{"formula": "theta-Al2O3", "sg": "C2/m", "case": "Hf on Al's site next to interstitial H, charge +1, spin 1/2, on the Al site with 6 O at a mean 1.93 Å, about Cs symmetry, nucleus: Al with 6 O at 1.88 to 2.00 Å, 4.75 Å from the atom with the most spin", "xc": "DD-PBE0 on HSE06 geometries", "remark": "this charge is never the stable one", "quadrupole coupling eQVzz/h of ²⁷Al [MHz]": 3.62, "net spin on the atom (in its Voronoi cell) [electrons]": 0.005}
{"formula": "2H-AlN", "case": "complex of an Al-site vacancy and a Mg-for-Al substitution, charge -1, spin 3/2, about Cs symmetry, nucleus: Al with 4 N at 1.86 to 1.89 Å, 5.01 Å from the atom with the most spin, mean of 2 alike", "xc": "PBEsol on HSE06 geometries", "quadrupole coupling eQVzz/h of ²⁷Al [MHz]": -3.15, "net spin on the atom (in its Voronoi cell) [electrons]": 0.002}